Computed values

formula & case & theory & remark & nearest surface Rh distance from adsorbate Cl [Å] \\
\hline
atomic Cl adsorbed on RhSi(011) (MnP-type, indexed with b < a < c, Si termination) pre-dosed to 15.2 F per nm² & in-plane cell area 1.58 nm² & rev-vdW-DF2 & the surface itself rearranges; the layer rearranges into a lower form than its reference; an adsorbed state may be short-lived; the layer has a lower arrangement that the search missed; may include a further rebuilding of the surface; the layer is metastable & 2.36 \\